Simulation summary

| Formula | Space group | Theory | Result |
|---|---|---|---|
| layered perovskite TiLaLiO4 | - | r2SCAN | incompressibility 129 GPa |
| Pt7Ag8Sn | R-3m | r2SCAN | ρ 14.88 g cm⁻³; decomposition energy (negative if stable) 20 meV atom⁻¹; cohesion energy 4.23 eV per atom; total DOS at the Fermi energy 0.29 per eV per atom |
| CeCa2LiSeS3 | Pnma | r2SCAN | formation energy per atom -2.20 eV per atom |
| Au3CuPa2 | P6/mmm | r2SCAN | V/N 20.1 Å³ per atom |